Simulation summary

We ran r²SCAN on a (11-20)-oriented surface of rhombohedral AlBN2 (space group R3m, no. 160) (7.1 Å slab) and found that its ionization energy is 5.00 eV.

We ran r²SCAN+rVV10 on V_N^{×} in α-hafnium nitride chloride (24-atom simulation cell) and found that its calculated widest gap near the Fermi level is 1.490 eV and its calculated gap between filled and empty levels is 0.000 eV. Measurements on undoped HfNCl (β, R-3m) find a band gap of 3.5 eV (indirect, approximate).

When a (001)-oriented film of RhCo (~8 Å thick ({10-11} of the parent hexagonal lattice), outermost Co replaced by Ru) is calculated with PBEsol, the net moment is 0.41 μB/atom.

When cubic MgCdIn4O8 (space group F-43m, no. 216) is calculated with PBEsol, the shear modulus (Hill average) is 51.06 GPa, the Young's modulus (Hill average) is 136.7 GPa, the elastic constant C11 is 189.0 GPa and the elastic constant C12 is 116.8 GPa.

When V_N^{×} (site 1 of 4) in rhombohedral In3GaN4 (space group R3m, no. 160) (32-atom simulation cell) is calculated with PBEsol, the calculated widest gap near the Fermi level is 0.655 eV and the calculated gap between filled and empty levels is 0.000 eV.

We ran SCAN on orthorhombic Cs2Sn2Cl3Br3 (space group Amm2, no. 38) and found that its hole mass (harmonic mean over directions) is 0.177 m_e.

We ran PBEsol on a (1 0 0)-oriented surface of orthorhombic Si2CGe (space group Pmn21, no. 31) (6.8 Å slab) and found that its ionization energy is 4.90 eV.

When a two-dimensional crystal of hexagonal BN (boron nitride) (space group P-6m2, no. 187) (1 monolayer) is calculated with rev-vdW-DF2, the cleavage energy is 0.35 J/m2.

We ran AM05 on cubic Ti4PdPt3Sn4 (space group P-43m, no. 215) and found that its mean electron mass is 1.39 m_e.

We ran PBE+D3(BJ) on monoclinic LuCl3 (lutetium chloride) (space group C2/m, no. 12) and found that its volume is 28.8 Å³/atom.

We ran r²SCAN on a (0 0 1)-oriented surface of orthorhombic ZnAs (zinc monoarsenide) (space group Pbca, no. 61) (3.8 Å slab) and found that its electron affinity is 3.61 eV.

We ran PBE+D3(BJ) on a two-dimensional crystal of α-tin monoxide (2-layer) and found that its electron affinity is 3.48 eV. In the lab, SnO (P4/nmm) shows an electron affinity of 3.8 eV (printed film about 4 nm thick, UPS).

We ran PBE on P substituting for O (site 3 of 3) in TiSi2O6 (space group C2) (1 in 24) and found that its substitution energy is 5.99 eV.

We ran PBE on S substituting for P in B6P (space group R-3m) (1 in 4) and found that its calculated widest gap near the Fermi level is 1.208 eV and its calculated gap between filled and empty levels is 0.000 eV. When undoped B6P (boron carbide type, R-3m) is measured, the band gap is 3.3 eV (300 K, indirect, E perpendicular to c, optical absorption).

We ran HSE06 on a (11-20)-oriented surface of rhombohedral InAlPAs (space group R3m, no. 160) (6.1 Å slab) and found that its electron affinity is 4.64 eV.

We ran MACE-MPA-0+D3(BJ) (machine-learned potential) on a sheet of InGaS2 (remark: doubtful: the cell and its end members may not have kept one structure) and found that its energy of mixing from InS and GaS as such sheets is 10.60 meV/atom.